Calculated properties

Al2MgGeN4 [Pmn21, no. 31] by r2SCAN -> crystal density 3.89 g/cc, E_hull (compound itself excluded from the hull) 5 meV atom⁻¹, cohesive energy per atom 5.17 eV atom⁻¹
Bi3La4Se [P2/c, no. 13], (111) surface by r2SCAN+rVV10 -> γ_surf 0.8 J/m2